{"formula": "orthorhombic Ga2IrLa5", "sg": "Pbam", "xc": "r²SCAN", "remark": "metallic, and in good metals electrons carry most of the heat", "K/G": 2.71, "speed of sound (longitudinal) [km s⁻¹]": 3.15, "transverse wave speed cT [km s⁻¹]": 1.56, "mean sound velocity vm [km s⁻¹]": 1.76, "Debye temperature [K]": 169, "minimum lattice thermal conductivity [W/m-K]": 0.36}
{"formula": "triclinic VGa2MgO6", "sg": "P1", "xc": "r2SCAN+U", "magnitude of e²qQ/h at the V site [MHz]": 7.83, "highest V NQR frequency [MHz]": 1.67}
{"formula": "orthorhombic SnAlBa2Se5", "sg": "Cmc21", "xc": "r2SCAN+rVV10", "Fermi-level density of states [per eV per atom]": 0.44}
{"formula": "orthorhombic AgTiSc", "sg": "Cmcm", "xc": "r²SCAN", "E_form [eV/atom]": -0.07}
{"formula": "orthorhombic SnGaCu4", "sg": "Cmcm", "xc": "r²SCAN", "principal component of the electric field gradient at the gallium site [×10²¹ V/m²]": 4.49, "Ga-site field-gradient asymmetry parameter": 0.26, "magnitude of e²qQ/h at the Ga site [MHz]": 18.6, "highest Ga NQR frequency [MHz]": 9.40, "principal component of the electric field gradient at the tin site [×10²¹ V/m²]": -14.7, "Sn-site field-gradient asymmetry parameter": 0.15}
{"formula": "rhombohedral AgPd8Ca3", "sg": "R3m", "xc": "r²SCAN", "principal component of the electric field gradient at the silver site [×10²¹ V/m²]": -0.93, "Ag-site field-gradient asymmetry parameter": 0.00}
{"formula": "hexagonal Ga6Pt4Ca", "sg": "P-6m2", "xc": "r²SCAN", "absorptive part of the interband relative permittivity at 0.5 eV": 107, "absorptive part of the interband relative permittivity at 0.75 eV": 75, "absorptive part of the interband relative permittivity at 1 eV": 42, "absorptive part of the interband relative permittivity at 1.25 eV": 37, "absorptive part of the interband relative permittivity at 1.5 eV": 27, "absorptive part of the interband relative permittivity at 2 eV": 15}
{"formula": "Hf5Co4Cu", "sg": "P4/mmm", "xc": "r²SCAN", "minimum Hf–Co interatomic distance [Å]": 2.74, "minimum Hf–Cu interatomic distance [Å]": 2.79}
{"formula": "Sn3Te2Se", "sg": "C2/c", "xc": "r2SCAN+rVV10", "elastic modulus c46 [GPa]": 23.2}
{"formula": "monoclinic YCaBa2Te4", "sg": "P2/m", "xc": "r2SCAN+rVV10", "principal component of the electric field gradient at the calcium site [×10²¹ V/m²]": 0.34, "Ca-site field-gradient asymmetry parameter": 0.36, "magnitude of e²qQ/h at the Ca site [MHz]": 0.336, "highest Ca NQR frequency [MHz]": 0.071, "principal component of the electric field gradient at the yttrium site [×10²¹ V/m²]": -0.69, "Y-site field-gradient asymmetry parameter": 0.77}
{"formula": "cubic FeCuSr2O6", "sg": "Fm-3m", "xc": "r2SCAN+U", "mean atomic volume [Å3/atom]": 11.3}
{"formula": "monoclinic Ga3Zn4Ag", "sg": "C2/m", "xc": "r²SCAN", "elastic shear modulus [GPa]": 14.3, "Young's modulus [GPa]": 40.2, "Poisson's ratio σ": 0.40, "theoretical density [g/cc]": 7.47, "bulk modulus B [GPa]": 63.1, "universal anisotropy index A^U": 10}